Task: estimate the SCAN result for SnTaZr (space group P4/nmm, #129).
Answer: density of states within about 0.2 eV of the Fermi level 0.477 states/eV per atom

Task: estimate the DFT (r2SCAN) result for AlBAsSb (space group R3m) (at 4 GPa).
Answer: density of states within about 0.2 eV of the Fermi level 0.275 states/eV per atom and mean Fermi velocity 10.40 10⁵ m/s

Q: What does SG4 give for Ti3Nb2Zn (space group Cmmm) (on the lattice of Ti3Mo2Zn)?
A: The density of states within about 0.2 eV of the Fermi level is 1.258 states/eV per atom.

Task: estimate the AM05 result for TiMo2Mn (space group F-43m) (on the lattice of WMo2Mn).
Answer: density of states within about 0.2 eV of the Fermi level 0.719 states/eV per atom and mean Fermi velocity 4.048 10⁵ m/s

Task: estimate the r2SCAN+rVV10 result for CaCoP₂Rh (space group I4̄m2, #119) (sheared by +1.5% between the [110] and [001] axes).
Answer: density of states within about 0.2 eV of the Fermi level 0.448 states/eV per atom, spin polarisation near the Fermi level 25.52 %, largest spin moment on one atom 1.081 μB, energy relative to the unstrained cell 0.941 meV/atom and shear stress 1.363 GPa

Q: What does DFT (r2SCAN) give for GeSiW (space group C2/m, #12)?
A: The density of states within about 0.2 eV of the Fermi level is 0.108 states/eV per atom and the resistivity times mean free path, ρλ (mean over directions) is 47.94 10⁻¹⁶ Ω m².

Task: estimate the DFT-PBEsol result for Au₂HgTe₂ (space group Pmmn, #59) (remark: doubtful).
Answer: density of states within about 0.2 eV of the Fermi level 0.396 states/eV per atom

Task: estimate the DFT (LDA) result for cubic perovskite BaNbO3 (space group Pm-3m).
Answer: density of states within about 0.2 eV of the Fermi level 0.238 states/eV per atom, shear modulus (Hill average) 98.26 GPa, Young's modulus (Hill average) 253.2 GPa, elastic constant C11 383.0 GPa, elastic constant C12 107.9 GPa and elastic constant C44 78.23 GPa